Simulation summary

At the r²SCAN on HSE06 geometries level, the N-Ag pair (N<sub>O</sub>–Ag<sub>Zn</sub>) in wurtzite zinc oxide (charge +1, spin 1/2, about Cs symmetry, nucleus: Zn with 4 O at 1.92 to 2.10 Å, 2.83 Å from the atom with the most spin, mean of 2 alike) (remark: this charge is never the stable one; the ground state is unsure; the isotropic part lacks core polarization) shows an isotropic hyperfine coupling constant of ⁶⁷Zn of 12.5 MHz and a b(⁶⁷Zn) (hyperfine convention A∥ = a + 2b) of 2.18 MHz.
According to r²SCAN on HSE06 geometries, Ir on the Ga site in InGaZnO<sub>4</sub> (IGZO) [No. 10] (Ga and Zn ordered in rows, charge 0, spin 1, about Cs symmetry, nucleus: Zn with 4 O at 1.96 to 2.00 Å, 3.44 Å from the atom with the most spin, mean of 2 alike) (remark: the isotropic part lacks core polarization) has an isotropic hyperfine coupling constant of ⁶⁷Zn of 4.74 MHz and a b(⁶⁷Zn) (hyperfine convention A∥ = a + 2b) of 0.61 MHz.